DFT results

amorphous CoSi (a-CoSi), from a melt-quench simulation by GGA-PBEsol (remark: a learned potential made the glass) -> electronic density of states at the Fermi energy 0.56 states/(eV atom), energy above the P213 crystal 0.273 eV/atom
MoO2Cl2 adsorbed on amorphous InGaZnO4 with 6.9 OH per nm², coverage 0.86 per nm², intact by HSE06-D3//r²SCAN+rVV10 (remark: not checked against measurements; partly dissociated, with a bond stretched by over 18%; one small patch, and a learned potential made the glass; the surface is metastable, as it has a lower form; at best metastable, as a reacted form is lower in r2SCAN+rVV10; a bond of the surface opens) -> binding energy to the surface (negative if bound) -1.81 eV
free-standing slab model of the (110) surface of polar orthorhombic Pmn2_1 HfO2 containing 5 cation layers, Miller indices referred to a 3.4 × 5.1 × 3.8 Å cell, under -3% biaxial strain, clean surfaces by one-shot HSE06 on r²SCAN+rVV10 orbitals and geometries (remark: this method missed its lab check; the k-mesh can miss a band edge) -> mean bulk-based ionization potential (IP) of the top and bottom surfaces 8.25 eV
bare Cu(100), ordered monolayer of the thiol C8H18S (R-SH → RS* + ½ H2, R = octyl), 3.94 molecules per nm², 1 per cell by rev-vdW-DF2 (remark: this kind of calculation missed its lab check; without the metal adatoms that real thiolates bind) -> monolayer height, measured from the uncoated surface's highest atom to the molecules' highest atom with H omitted 8.8 Å
the (20-23)[1-210] symmetric tilt grain boundary in hcp Zr by RPBE (remark: not checked against measurements; the work of separation may be too high; may depend on the cell's size) -> work of separation 2.58 J/m^2
moly disilicide (MoSi2), ledge along [001] on the (110)-oriented surface, C11b structure, unreconstructed, one layer high, from the vicinal (210) surface with terraces 6.8 Å wide by RPBE on rescaled PBEsol geometries (remark: the same calculation in r2SCAN+rVV10 missed its lab check) -> formation energy per step-edge period 1081 meV, ledge energy per unit length 136.9 meV/Å
amorphous SiO2 with a surface OH concentration of 4.1 per nm², reaction O-SiH(NMe2)2* + H2O → O-SiH(NMe2)(OH)* + HNMe2 (co-reactant's ligand exchange; following O-H* + SiH(NMe2)3 → O-SiH(NMe2)2* + HNMe2; the grafted Si is bonded to one O of the surface), surface supercell of 1.45 nm² by RPBE//r²SCAN+rVV10 (remark: not checked against measurements; one patch of a glass that a learned potential made; the by-product is still bonded) -> E(adsorbed products) − E(separated reactants), before desorption -0.04 eV, energy cost of desorbing the gaseous product from the surface -0.67 eV
H-covered Si(110) surface, apart from the reacting sites, reaction PH3(g) → PH2* + H* (dissociative adsorption) at two top atoms that surface each other across a trough (bare Si and bare Si), surface supercell of 1.25 nm² by HSE06-D3(BJ)//r²SCAN+rVV10 (remark: not checked against measurements) -> ΔE_ads before reaction (negative if bound) -1.17 eV, product energy referenced to the separated reactants -2.63 eV
CaCu5-type YCu5 (P6/mmm) by LAK (remark: not checked against measurements) -> ρ₀λ product along a (constant mean free path approximation) 13.4 ×10⁻¹⁶ Ω m², ρ₀λ product along c (constant mean free path approximation) 6.12 ×10⁻¹⁶ Ω m², direction-averaged ρ₀λ product (constant mean free path approximation) 9.60 ×10⁻¹⁶ Ω m²
F⁻-mediated splitting of SiH(GeH3)F-GeH3 (SiGe model cluster) at its Si–Ge bond under aqueous conditions, plus 3 explicit H2O, etchant conc. 1 M, proceeding associatively by ωB97M-V/SMD//B3LYP-D4 (remark: this method missed its lab check; no saddle was found, so a constrained structure stands in for it) -> electronic energy of transition state 1 (silicon–fluorine bond formation) referenced to the infinitely separated reactants -29.1 kJ mol⁻¹, electronic energy of TS3 (Si–O bond formation) relative to separated reactants -19.8 kJ mol⁻¹
individual molybdenum atom adsorbed on Ru(0001) with 1/4 ML of molybdenum embedded in the first atomic layer by transition-state theory on RPBE with r²SCAN+rVV10's prefactor (remark: not checked against measurements; the added element's arrangement is assumed) -> jump rate per path along the easiest diffusion direction at 25 °C 0.0029 s⁻¹, jump rate per path along the easiest diffusion direction at 100 °C 3.2 s⁻¹, jump rate per path along the easiest diffusion direction at 250 °C 9200 s⁻¹, jump rate per path along the easiest diffusion direction at 400 °C 760000 s⁻¹
missing O atom near the interface of amorphous HfO2 with amorphous InGaZn4O7, 0.9 Å into the amorphous InGaZn4O7 from interface 2, total charge 0, reaction: the O vacancy + H2 → 2 H on its cations by r2SCAN meta-GGA (remark: one path at one site in one model; more than one step, with one saddle converged; only H's modes are counted, with one too many at the saddle; not checked against measurements) -> ZPE(TS) − ZPE(initial state), H isotope -0.125 eV, ZPE correction to Ea,fwd with D in place of H -0.088 eV, ΔZPE of the reverse barrier with hydrogen -0.072 eV, ΔE_ZPE,rev (D) -0.051 eV, ZPE(final state) − ZPE(initial state), H isotope -0.053 eV, zero-point energy contribution to ΔE of reaction, with deuterium -0.038 eV
Ir(Me-amd)(CO)2 adsorbed on Ir(111), Me-amd: N,N'-dimethylacetamidinate by detailed balance with unit sticking on RPBE//rev-vdW-DF2 (remark: the same calculation in rev-vdW-DF2 missed its lab check on binding energies) -> log₁₀ of the desorption rate coefficient in s⁻¹ at 200 °C 3.9, log₁₀ of the desorption rate coefficient in s⁻¹ at 300 °C 6.5, log₁₀ of the desorption rate coefficient in s⁻¹ at 400 °C 8.3
amorphous Si36N22C28H54 (SiCN:H, [H] = 39 at.%), reaction Si-N + HBr → Si-Br + H-N of one molecule with one Si-N bond, Si–N scission at a site chosen as representative, 1.76 Å bond, target Si bound to 1 H, 1 N and 2 C, leaving-group N shared by 3 Si with its other bonds at 106° and 117° to the cleaved one by rev-vdW-DF2 on r²SCAN+rVV10 geometries (remark: barely checked against measurements; the glass is a bond-switching model; probably about 0.2 eV too low, to judge by coupled cluster on molecules; the highest of 2 saddles; next to no barrier is left with zero-point energy) -> ΔE‡ relative to the molecule's lowest minimum beside the bond 0.01 eV
SiCl3I_ad → SiCl2I_ad + Cl_ad on IrSi (011) (Si-terminated, axes b < a < c) by harmonic transition-state theory on RPBE//rev-vdW-DF2 (remark: further bonds break past the saddle; the reactant is unbound in this method, so this means little) -> 200 °C forward rate constant, log10(k/s⁻¹) 2.6, 300 °C forward rate constant, log10(k/s⁻¹) 4.3, 400 °C forward rate constant, log10(k/s⁻¹) 5.5
gas-phase ligand-exchange reaction TiCl4 + SiH2I2 → TiCl3I + SiH2ClI by CCSD(T)//ωB97X-D3(BJ) (remark: not checked against measurements) -> ΔHr(T = 298 K) -7.4 kJ mol⁻¹
the product complex of the gas-phase silylation AlCl3 + SiH4 → Al(SiH3)Cl2 + HCl, singlet by ωB97X-D3(BJ) -> S − S(separated reactants) at 298 K and 1 bar -92.8 J/(mol K), net Hirshfeld charge on the first reactant moiety -0.06 e
dimerized Si0.5Ge0.5(100) with OH at the Si end and H at the Ge end of each dimer, on alternating sides of the row, etch step (*Ge)(*GeH)(*Si)Si(OH) + HF(g) + HF(g) → (*Ge)(*Si)SiF(OH) + *GeH2 + HF(g) (HF breaking the Si-Ge dimer bond, with a second HF as the proton's relay), Si site with initial bond lengths Si–O 1.66 Å, Si–Si 2.36 Å, Si–Ge 2.40 and 2.46 Å, cleavage of the 2.46 Å bond, 1.22 nm² surface cell by transition-state theory on RPBE//r²SCAN+rVV10 (remark: r2SCAN+rVV10 missed its lab check on barriers; one random arrangement of the alloy) -> log10 of the elementary-step rate constant in s⁻¹ from the adsorbed state at T = 25 °C -9.9, log10 of the elementary-step rate constant in s⁻¹ from the adsorbed state at T = 250 °C -0.4, log10 of the elementary-step rate constant in s⁻¹ from the adsorbed state at T = 600 °C 4.8
OH-terminated m-ZrO2(-111) (4.5 bridging OH nm⁻²), surface Zr atom (bonded to 6 O, and to O of the adsorbate; 1.7 Å below the adsorbate-free surface's top heavy atom) beside reacted CF3COOH (split into C2F3O2 (on Zr) and H (on O)), θ = 0.75 nm⁻² by r²SCAN ΔSCF on r²SCAN+rVV10 geometries (remark: its lab check passed, but had no case like this; other products may be lower; less sure for a transition metal in a compound) -> Zr 3d5/2 CLS relative to the substrate component 0.20 eV, Zr 3d5/2 initial-state shift vs. the substrate line 0.12 eV, screening component of the substrate-referenced zirconium 3d5/2 binding-energy shift 0.08 eV
gaseous GeEtCl, name: chloro(ethyl)germanium by ωB97M-V//ωB97X-D3(BJ) -> change in cation energy upon geometry optimization from the neutral structure -0.37 eV, change in anion energy upon geometry optimization from the neutral structure -0.21 eV
amorphous In-Ga oxide (In:Ga = 2:1), In atom (with a share of the trapped electrons; neighbours O at 2.10, 2.15, 2.25 and 2.27 Å; nearest metal Ga at 2.60 Å; 4.53 Å from the defect) at interstitial H (charge -1; as a hydroxyl; nearest metals Ga at 2.4 Å, In at 2.7 Å, In at 2.8 Å, In at 2.8 Å and In at 3.2 Å) by HSE06 ΔSCF on r²SCAN geometries (remark: not checked against measurements; a learned potential made the glass; it may ionize in a larger cell; metals trap two of the electrons, and in HSE06 such forms are almost never as stable as charge +1; without the cell's charged background, about 0.2 eV higher per unit of positive charge) -> In 3d core-level shift (CLS) from the mean In binding energy in the pristine film -0.62 eV
In-Ga-Zn oxide (amorphous, 2:1:2 metal atomic ratio), In atom (bonded to 5 O; to 6 O without the defect; 2.59 Å from the defect) at an O vacancy holding one H (charge +1; as H on metal; the missing O was bonded to 2 In, 1 Ga and 1 Zn; nearest metals Zn at 1.9 Å, In at 2.2 Å, Ga at 2.4 Å, In at 2.6 Å and Zn at 3.1 Å) by r2SCAN meta-GGA (remark: not checked against measurements; a learned potential made the glass; without the cell's charged background, about 0.2 eV higher per unit of positive charge; with the core hole its sign may differ) -> In 1s BE shift (initial state only) vs. mean In BE of the defect-free film 0.01 eV, In 1s binding energy shift without final-state effects, relative to the same atom in the absence of the defect 0.28 eV
shorted Hf0.5Zr0.5O2-based FeCAP (Pca21 phase, (111) orientation) with Al(111) electrodes, 6 cation planes thick, ordered alloy, fcc Al strained to fit the film, abrupt single-domain model, polarization counted from cubic fluorite, at the interface that the polarization points toward by r²SCAN+rVV10 (remark: not checked against measurements) -> areal density of O(film)–Al(electrode) contacts 6.6 per nm², d_min(O_film–Al_electrode) 1.85 Å, mean separation of film O and electrode Al atoms in contact across the interface 1.88 Å, areal density of Hf(film)–Al(electrode) contacts 11.0 per nm², d_min(Hf_film–Al_electrode) 2.94 Å, mean separation of film Hf and electrode Al atoms in contact across the interface 3.16 Å
gaseous Ni(O2CH), name: (formato)nickel by B2GP-PLYP-D3(BJ)//ωB97X-D3(BJ) (remark: not checked against measurements; the double hybrid and the other functionals disagree; an electronic state is unsure) -> EA_v -0.06 eV
gaseous Te(NMe2), name: (dimethylamido)tellurium by ωB97M-V//ωB97X-D3(BJ) (remark: spin-contaminated) -> change in cation energy upon geometry optimization from the neutral structure -0.06 eV
aqueous [Hf(HO2)2(OH)2(H2O)2], distorted pentagonal bipyramidal, singlet, ligand bound by 2 O and 1 OH, protonated at O and coordinated O; ligand, in any protonation state: peroxide by ωB97M-V/SMD//B3LYP-D4 with no outer waters -> lowest Wiberg bond order from Hf to the ligand's O 0.58, highest Wiberg bond order from Hf to the ligand's O 0.61, Wiberg bond order from Hf to the ligand's OH 0.29, Wiberg index for the hafnium–hydroxide bond 0.79, Hf–O(water) Wiberg bond order 0.31
wurtzite AlN (P63mc), B on Al's site, charge +1, spin 1/2, about Cs symmetry, nucleus: B with 3 N at 1.53 Å, part of the defect, 2.7 Å from the atom with the most spin by r²SCAN on HSE06 geometries (remark: in a test radical the isotropic part was over 25% off the all-electron value) -> isotropic hyperfine parameter a for ¹¹B -0.36 MHz, A_dip(¹¹B) (A∥ = A_iso + 2A_dip) 0.61 MHz
ZrCl3(OSiH3)⁻(g) → ZrCl2(OSiH3)(g) + Cl⁻(g) by ωB97M-V//ωB97X-D3(BJ) (remark: not checked against measurements) -> 0 K dissociation energy 2.69 eV
TiSi(210) surface reaction SiBr2* → SiBr* + Br* (Si-terminated slab, cell edges b < c < a) by r²SCAN+rVV10//rev-vdW-DF2 (remark: the same calculation in rev-vdW-DF2 missed its lab check) -> reaction barrier measured from the adsorbed reactant 0.19 eV, apparent activation barrier, referenced to the gas-phase reactant -2.65 eV
wurtzite GaN (P63mc), interstitial N next to interstitial N, charge +1, spin 1/2, about C1 symmetry, nucleus: N with 2 N at 1.34 to 1.40 Å and 1 Ga at 1.87 Å, part of the defect and with the most spin, mean of 2 alike by r²SCAN on HSE06 geometries (remark: in a test radical the isotropic part was over 25% off the all-electron value) -> isotropic hyperfine parameter A_iso of ¹⁴N 31.1 MHz, ¹⁴N anisotropic hyperfine constant b (A∥ = a + 2b) 22.6 MHz
adlayer of NH on the Si termination of TaSi2(10-12), A = 1.53 nm² by optB88-vdW//rev-vdW-DF2 (remark: not checked against measurements; the surface itself rearranges) -> adsorbate formation energy averaged over the layer, 2.0 nm⁻², with chemical potentials set by NH3(g) and H2(g) -1.13 eV, adsorbate formation energy averaged over the layer, 3.9 nm⁻², with chemical potentials set by NH3(g) and H2(g) -0.99 eV, adsorbate formation energy averaged over the layer, 5.9 nm⁻², with chemical potentials set by NH3(g) and H2(g) -0.90 eV, adsorbate formation energy averaged over the layer, 9.8 nm⁻², with chemical potentials set by NH3(g) and H2(g) -0.74 eV, adsorbate formation energy averaged over the layer, 11.8 nm⁻², with chemical potentials set by NH3(g) and H2(g) -0.71 eV, adsorbate formation energy averaged over the layer, 13.8 nm⁻², with chemical potentials set by NH3(g) and H2(g) -0.62 eV
the gas-phase dissociation SiH3CH2SiH2Me → SiH3CHSiH2CH3 + H, parent molecule: 1,3-disilabutane by CCSD(T)//ωB97X-D3(BJ) (remark: not checked against measurements) -> BDE(0 K) 4.19 eV